DFT results

Within HISS, the point defect Br_Te (site 1 of 7) in TiMo3STe7 in Pm, no. 6 (substitution level 1/14) is found to have a density of states within about 0.4 eV of the Fermi level of 0.352 states/eV per atom. The point defect Mg_Rh× in Mg6RhPt in C2/m, no. 12 (32 atoms/cell) was studied in HSE06, where its density of states within about 0.4 eV of the Fermi level equals 0.276 states/eV per atom. Within r²SCAN+D3(BJ)-ATM+SOC, the point defect Va_Cu× in SrCuGe in P-6m2, no. 187 (24 atoms/cell) is found to have a density of states within about 0.4 eV of the Fermi level of 0.552 states/eV per atom. Within r²SCAN, the point defect Ar_i× in LaPt2Zn4 in P42/mnm, no. 136 (28 atoms/cell) is found to have a density of states within about 0.4 eV of the Fermi level of 0.334 states/eV per atom.